When the first intermediate in the aqueous cleavage of the Si-N bond of Si(NH2)2(OH)-N(SiH3)2 (a cluster model of silicon nitride) by acid hydrolysis with H3O⁺ (3 further explicit waters, etchant at 1 mol/L, associative path; at this point: adduct) is calculated with B3LYP-D4/C-PCM, the distance between the central Si and the leaving N is 1.747 Å. When the fourth transition state in the aqueous cleavage of the Si-N bond of Si(NH2)2-NH in the ring Si(NH2)2NH(SiH2NH)2 (a cluster model of silicon nitride) by OH⁻ (3 further explicit waters, etchant at 1 mol/L, associative path; at this point: Si-N breaks and 2 H transfers) is calculated with B3LYP-D4/C-PCM, the distance between the central Si and the leaving N is 2.128 Å and the imaginary frequency magnitude is 479 cm⁻¹. When the second intermediate in the aqueous cleavage of the Si-N bond of SiF3-NH2 (a cluster model of silicon nitride) by HF with H3O⁺ (3 further explicit waters, etchant at 1 mol/L, its parts already together, associative path; at this point: adduct) is calculated with B3LYP-D4/C-PCM, the distance between the central Si and the leaving N is 1.925 Å, the silicon–oxygen distance in the new bond is 1.900 Å and the ∠(new ligand–central atom–leaving group) is 88 °. When the second intermediate in the aqueous cleavage of the Si-N bond of Si(SiH3)(NH2)2-NHSiH3 (a cluster model of silicon-rich nitride) by HF (3 further explicit waters, etchant at 1 mol/L, associative path; at this point: adduct) is calculated with B3LYP-D4/C-PCM, the distance between the central Si and the leaving N is 1.717 Å, the silicon–fluorine distance in the new bond is 1.738 Å and the ∠(new ligand–central atom–leaving group) is 91 °.